compound & symmetry & method & energy difference ΔE with respect to the Pma2 phase [meV atom⁻¹] \\
\hline
CuBiO2 & Immm & SevenNet-0 (machine-learned potential) & -142.8 \\